Simulation summary

Crystal & Space group & Case & Method & Remark & Result & measured \\
\hline
Zr$_3$SnSe$_6$Te$_2$ & P3m1 & at 4.5 GPa & r²SCAN+rVV10 & - & average volume per atom 24.6 Å³/atom & - \\
Al$_2$GaIn$_2$BAs$_6$ & P1 & Cm order with 30% unlike pairs & HSE & - & calculated bandgap energy 0.79 eV & - \\
RuMn2Al3 & P4/mmm & - & SevenNet-0 (machine-learned potential) & - & heat of formation -0.45 eV per atom & - \\
MgLi$_2$I$_4$ & P2/m & - & GGA-PBEsol & - & calculated bandgap energy 2.34 eV & - \\
Ru$_3$WAl$_2$Ti$_2$ & P4mm & - & SevenNet-0 (machine-learned potential) & - & average volume per atom 14.7 Å³/atom & - \\
Au$_5$Ge & C2/m & - & PET-MAD-S 1.6 (machine-learned potential) & doubtful; without LO-TO splitting & highest phonon wavenumber at q = 0 (without LO–TO splitting) 127 1/cm & - \\
rutile germania & P4$_2$/mnm & +0.5% uniaxial strain along [100] & GGA-PBEsol & without LO-TO splitting & highest phonon wavenumber at q = 0 (without LO–TO splitting) 815 1/cm & unstrained GeO2 (rutile, P42/mnm): highest zone-centre phonon 870 cm⁻¹ (single crystal, B2g, Raman) \\
PtCo$_4$Fe & P6/mmm & +1.5% shear strain between [0001] and [11-20] & HSE & - & total magnetic moment per atom 1.88 μ_B/atom & - \\
PtSn$_2$S$_6$ & C2/m & -0.5% biaxial strain in the (001) plane & HSE06+D3 & - & longest Sn bond length in the first coordination shell 2.560 Å; strain along the (001) plane normal 0.377 % & - \\
tetracyanoethylene & Pm-3m & - & LDA & - & average volume per atom 6.5 Å³/atom & - \\
Al$_3$Co$_2$Mo & P4/mmm & - & GGA-PBEsol & without LO-TO splitting & highest phonon wavenumber at q = 0 (without LO–TO splitting) 393 1/cm & - \\
PdBiSn & R3m & - & GGA-PBEsol & - & heat of formation -0.17 eV per atom & - \\